When GdHf16VC9N36 [P3] (temperature: 1600) is calculated with PET-OMat, by classical dynamics, the mean linear thermal expansion from 300 K to 1600 K in dynamics under a universal potential is 9.8 10⁻⁶/K.
We ran PET-MAD, by classical dynamics on cubic nickel diphosphide (temperature: 1600) and found that its mean linear thermal expansion from 300 K to 1600 K in dynamics under a universal potential is 10.4 10⁻⁶/K.
When trihafnium tetranitride (Hf3N4) [C2/m] (temperature: 1600) is calculated with PET-MAD, by classical dynamics, the mean linear thermal expansion from 300 K to 1600 K in dynamics under a universal potential is 7.5 10⁻⁶/K.